Simulation summary

crystal  symmetry  system  theory  remark  substitution energy E_sub [eV]
ordered MgSn0.5Si0.5N2  I-4, no. 82  Al incorporated on the Sn sublattice (Al_Sn), 1 in 4  PET-OMat-S (machine-learned potential)  -  -1.75
Cs2FI  P4/mbm, no. 127  Te incorporated on the I sublattice (Te_I), 1 in 8  r2SCAN  -  2.25
zinc blende GaN  F-43m, no. 216  C incorporated on the N sublattice (C_N), 1 in 16  LDA  doubtful  4.08
CdSiO3  R32, no. 155  Li incorporated on the Cd sublattice (Li_Cd), 1 in 8  AM05  doubtful: it includes the strain energy of another functional's geometry  -1.40
beta-brass (CuZn)  Pm-3m  Mg substituting for Zn, 1 in 16  PET-OMAD-S (machine-learned potential)  -  0.12
In3Al2As4Sb  P1  Pb substituting for In (site 1 of 3), 1 in 9  PET-OMAD-S (machine-learned potential)  -  1.06
SrPbNb2O6  Fm-3m, no. 225  Sb incorporated on the Pb sublattice (Sb_Pb), 1 in 4  LDA  doubtful: it includes the strain energy of another functional's geometry  2.33
ordered Sc0.5In0.5N  R-3m, no. 166  Hf incorporated on the Sc sublattice (Hf_Sc), 1 in 7  PET-OMat-S (machine-learned potential)  -  0.37
B3N2P  P3m1, no. 156  S incorporated on the N sublattice (S_N) (site 2 of 2), 1 in 8  r2SCAN  doubtful  3.62
CdZnGa4O8  F-43m  Ge substituting for Ga, 1 in 8  PBEsol  -  1.66
Y4As2S3  P-6m2, no. 187  Cd incorporated on the Y sublattice (Cd_Y) (6-fold site), 1 in 12  LDA  -  4.52
TaNb2CN2  C2, no. 5  O incorporated on the C sublattice (O_C), under +2.4% of biaxial strain in the (100) plane (on the ordered crystal's own axes), 1 in 4  SevenNet-l3i5 (machine-learned potential)  -  -3.38
Mg2AuZnSn2  R3m  Pb substituting for Mg (4-fold site), 1 in 8  PBEsol  doubtful  1.04
ordered Ta0.5Nb0.5N  P-6m2, no. 187  Zr incorporated on the Nb sublattice (Zr_Nb), 1 in 9  PBE  -  -0.23
ordered Mg0.5Zn0.5O  P-4m2, no. 115  Sb incorporated on the Mg sublattice (Sb_Mg), 1 in 8  MACE-MPA-0+D3(BJ) (machine-learned potential)  -  5.15
VTiCN  R3m, no. 160  Fe incorporated on the Ti sublattice (Fe_Ti), 1 in 7  AM05  doubtful: it includes the strain energy of another functional's geometry  3.79